high quartz (SiO2), -2.4% uniaxial strain along [0001]; DFT-PBEsol; strain energy: 2.434 meV atom⁻¹; σ_uniaxial (tensile > 0): -2.229 GPa
Bi3As5Te6 (Pm, #6), +2% biaxial strain in the (001) plane, other dimensions held; DFT-r2SCAN; strain energy: 6.454 meV atom⁻¹; average of the two in-plane principal stresses (tension taken as positive): 1.641 GPa
HfRh5 (Cmmm, #65), -0.5% biaxial strain in the (001) plane; PET-OMAD-S (machine-learned potential); strain energy: 0.827 meV atom⁻¹; average of the two in-plane principal stresses (tension taken as positive): -1.851 GPa
LiLuS2 (R-3m, #166), -1.5% biaxial strain in the (0001) plane; PET-OMat-S (machine-learned potential); strain energy: 4.102 meV atom⁻¹; average of the two in-plane principal stresses (tension taken as positive): -2.285 GPa
CdZnGe2As4 (I-4, #82), -0.8% uniaxial strain along [001]; DFT-PBEsol; strain energy: 0.274 meV atom⁻¹; σ_uniaxial (tensile > 0): -0.452 GPa
K2UO4 (I4/mmm, #139), +3% biaxial strain in the (100) plane, other dimensions held; DFT-PBEsol; strain energy: 13.78 meV atom⁻¹; average of the two in-plane principal stresses (tension taken as positive): 3.757 GPa
Ru9Al (P-6m2), -1.5% biaxial strain in the (11-20) plane; PET-OMat-S (machine-learned potential); strain energy: 11.29 meV atom⁻¹; average of the two in-plane principal stresses (tension taken as positive): -8.857 GPa
NaAu3HfTe4 (P-43m, #215), +2.4% biaxial strain in the (001) plane; PET-MAD-S 1.6+D3(BJ) (machine-learned potential); strain energy: 5.466 meV atom⁻¹; average of the two in-plane principal stresses (tension taken as positive): 1.161 GPa
YAuO2 (P6_3/mmc, #194), -0.5% biaxial strain in the (0001) plane; DFT-PBEsol; strain energy: 0.554 meV atom⁻¹; average of the two in-plane principal stresses (tension taken as positive): -0.897 GPa
Y6Ru4ZnCd (P4/mmm, #123), -1.5% uniaxial strain along [001]; DFT-r2SCAN (remark: doubtful); strain energy: 1.152 meV atom⁻¹
SnGe3Si6 (Imm2, #44), +2.25% shear strain between [001] and [010]; DFT-PBEsol; strain energy: 2.114 meV atom⁻¹; σ_shear: 1.369 GPa
CrAu5 (C2/m, #12), +2% uniaxial strain along [001]; PET-OMat-S (machine-learned potential); strain energy: 1.471 meV atom⁻¹; σ_uniaxial (tensile > 0): 1.375 GPa
MgPb3S3Se (R3m, #160), +4.5% biaxial strain in the (0001) plane, other dimensions held; BLYP; strain energy: 29.89 meV atom⁻¹; average of the two in-plane principal stresses (tension taken as positive): 3.438 GPa
HfSn3S6Se2 (P3m1, #156), +3% biaxial strain in the (10-10) plane; rev-vdW-DF2; strain energy: 9.156 meV atom⁻¹; average of the two in-plane principal stresses (tension taken as positive): 2.015 GPa
Pb4CdTe5 (I4/mmm, #139), +1% biaxial strain in the (001) plane; PET-OMAD-S (machine-learned potential); strain energy: 2.149 meV atom⁻¹; average of the two in-plane principal stresses (tension taken as positive): 1.044 GPa
In3AuAl3Ge2 (P-62m), -1.2% biaxial strain in the (10-10) plane; DFT-PBEsol; strain energy: 1.358 meV atom⁻¹; average of the two in-plane principal stresses (tension taken as positive): -0.857 GPa